First-principles data

crystal	symmetry	case	theory	remark	(+1/0) thermodynamic transition level above the valence band edge [eV]	(+1/0) thermodynamic transition level below the conduction band edge [eV]	(0/-1) thermodynamic transition level above the valence band edge [eV]	(0/-1) thermodynamic transition level below the conduction band edge [eV]
Cu<sub>2</sub>O	Pn-3m	F-on-O substitution	HSE	spin-orbit coupling matters here, and is left out; a charge may not be stable; this method missed its lab check	0.75	1.29	0.76	1.27